Crystal  Symmetry  System  Theory  Remark  Result  observed
orthorhombic Li3BiAs2Cl2  No. 42  pressure: 3 GPa  PW91  doubtful  density of states within about 0.2 eV of the Fermi level 0.231 states/eV per atom  -
La2GaAlO6  C2/m  +1% biaxial strain in the (001) plane, other dimensions held  DFT (LDA)  -  mean electron effective mass 0.68 m_e  -
3R-tantalum disulfide  No. 160  -  r2SCAN+D3(BJ)  -  lattice constant a 3.321 Å; lattice constant c 18.30 Å; density 6.984 g/cm³; mean distance to the nearest neighbour 2.466 Å; shortest distance from Ta to its first shell of neighbours 2.466 Å; longest distance from Ta to its first shell of neighbours 2.468 Å  a = 3.32, c = 17.9 Å (3R); TaS2 (hexagonal): density = 6.86 g/cm³ (298 K)
BaSrNb2O6  P4/mmm  +1% biaxial strain in the (100) plane  DFT-PBE  doubtful  energy relative to the unstrained cell 3.075 meV/atom  -